Computed values

CaAgBr3 in R-3m, no. 166 | DFT-HSE06 | calculated band gap: 3.10 eV
Li4FeN2 in Immm | DFT-HSE06 | calculated band gap: 0.00 eV
Ta5Pd4Si4 in I4/m | DFT-PBE | calculated band gap: 0.00 eV
NaLiSiO3 in Cc, no. 9 | DD-r²SCANH | calculated band gap: 8.89 eV
Rb3LaF6 in P-31c, no. 163 | DFT-HSE06 | calculated band gap: 7.89 eV
Rb2Tl8S5 in I422, no. 97 | r²SCAN+rVV10 | calculated band gap: 0.57 eV
ordered Cs0.75Rb0.25Te in Pm, no. 6 | DFT-HSE06 | calculated band gap: 1.79 eV
Zr2TiSe6 in P-3m1, no. 164 | r²SCAN+D4 | calculated band gap: 0.29 eV
Li4GeO4 in Pc | DFT-HSE06 | calculated band gap: 5.97 eV
Si3As2P in Amm2 | DFT-r2SCAN | calculated band gap: 1.66 eV
CrNbCl2F4 in C2/c, no. 15 | r²SCAN+U | calculated band gap: 0.49 eV
Cs3Au3Sb2 in Cccm, no. 66 | DFT-HSE06 | calculated band gap: 1.66 eV
CsCl-type thallium(I) iodide in Pm-3m, no. 221 | DFT-HSE06 | calculated band gap: 2.38 eV; vs observed: TlI (Cmcm): band gap = 2.8 eV
La2GeBr2 in R-3m | r²SCAN+rVV10 | calculated band gap: 0.60 eV
ordered RbK0.5Na1.5As in Pn-3m, no. 224 | DFT-HSE06 | calculated band gap: 1.01 eV
cadmium telluride in P-3m1, no. 164 | r²SCAN+rVV10 | calculated band gap: 1.15 eV; vs observed: CdTe (F-43m): band gap = 1.56 eV (0 K)
rubidium orthoborate in P6_3/m, no. 176 | DFT-PBE | calculated band gap: 0.88 eV
EuMoN2 in R-3m, no. 166 | DFT-PBE | calculated band gap: 0.00 eV
Zr3NbO8 in I-42m | DFT-HSE06 | calculated band gap: 1.56 eV
CaMg2TeO6 in P-1, no. 2 | DFT-HSE06 | calculated band gap: 4.79 eV
BAsO3 in R3 | DFT-HSE06 | calculated band gap: 5.43 eV
TlPrTe2 in R-3m, no. 166 | DFT-HSE06 (remark: 4f levels left out) | calculated band gap: 1.10 eV
C5H2N3Cl in Cm, no. 8 | r²SCAN+D4 | calculated band gap: 3.31 eV
UPtAs in C2/m, no. 12 | DFT-r2SCAN | calculated band gap: 0.00 eV